## amorphous SiO2 with an OH coverage of 4.1 nm⁻², etch step (*O)2Si(OH)2 + HF(g) → (*O)SiF(OH)2 + *OH (HF breaking the Si-O back bond, with a neighbouring group of the surface as the proton's relay), Si site with initial Si–O bond lengths of 1.60, 1.63, 1.64 and 1.64 Å, cell area 1.45 nm²
ωB97M-V//r2SCAN+rVV10 with a CCSD(T) cluster correction results
remark: not checked against measurements; one patch of a glass that a learned potential made; one site of one small amorphous model; the surface is metastable, as it has a lower form
adsorption energy of the reactant in the initial state, negative when bound: -0.61 eV
reaction energy from the separated reactants to the product: -0.52 eV

## otherwise H-passivated Si(001)-2×1 surface, reaction C2H4(g) → C2H4* (addition to dangling bonds; one C atom bonds to each site) at the two atoms of one dimer (bare Si and bare Si), lateral cell area of 2.36 nm²
HSE06-D3(BJ)//r2SCAN+rVV10 with a ωB97M-V cluster correction results
remark: not checked against measurements
ΔE_ads before reaction (negative if bound): -0.66 eV
reaction energy relative to the separated reactants: -2.44 eV

## (100)-oriented Si0.5Ge0.5 with a 2×1 surface whose dimer atoms each carry one Cl, etch step (*Ge)(*Si)(*SiCl)GeCl + HCl(g) → (*Si)(*SiCl)GeCl2 + *GeH (HCl breaking the Ge-Ge back bond), at the Ge that starts bonded to Cl at 2.16, Si at 2.40, Si at 2.47 and Ge at 2.44 Å, whose 2.44 Å bond breaks, 1.22 nm² cell
HSE06-D3(BJ)//r2SCAN+rVV10 with a ωB97M-V cluster correction results
remark: not checked against measurements; one random arrangement of the alloy
energy of adsorption before reaction (negative = favourable): -0.15 eV
reaction energy from separated reactants to product: 0.60 eV

## H-terminated 4H-SiC(000-1) (one H per surface C atom), etch step (*Si)3CH + H2O(g) → (*Si)3C(OH) + H2(g) (H2O replacing H), 0.98 nm² slab model
rev-vdW-DF2//r2SCAN+rVV10 results
remark: not checked against measurements; on the hexagonally stacked one of this polytype's two terraces
energy of adsorption before reaction (negative = favourable): -0.14 eV
E_rxn (non-interacting products minus non-interacting reactants): 1.28 eV
energy of reaction from infinitely separated reactants to surface-bound products prior to desorption: 1.22 eV
E_des of the gaseous product: 0.06 eV